First-principles data

With DFT-PBE, we obtain for AlB2As3 in R32, no. 155 a formation energy per atom of 0.4 eV per atom.
Calculations on Ga4PSb2As in Pm with DFT-PBEsol yield a formation energy per atom of -0.2 eV per atom.
With MACE-MPA-0 (machine-learned potential), we obtain for Ba2TiZrO6 in P4/mmm a formation energy per atom of -3.3 eV per atom.
With AM05, we obtain for In4Sb3N in P-43m, no. 215 a formation energy per atom of 0.1 eV per atom.
Calculations on lead(II) fluoride in P4_2/mnm, no. 136 with DFT-PBE (remark: doubtful: it includes the strain energy of another functional's geometry) yield a formation energy per atom of -2.4 eV per atom. Measurements on PbF2 (phase not stated) find a formation enthalpy of -664 kJ/mol (298 K).
With DFT-PBE, we obtain for In4Ga2P3Sb3 in P3m1, no. 156 a formation energy per atom of -0.1 eV per atom.
With DFT-r2SCAN, we obtain for ordered MgS0.5Se0.5 in Cm, no. 8 a formation energy per atom of -1.6 eV per atom.
Calculations on Li4Au2GaPb in R3m, no. 160 with DFT-PBE yield a formation energy per atom of -0.5 eV per atom.